{"compound": "ReVS₃Te", "space_group": "Pmn2₁, #31", "system": "two-dimensional structure, 2 layers", "method": "PBE+D3(BJ)", "remark": "doubtful", "electron affinity [eV]": 3.77}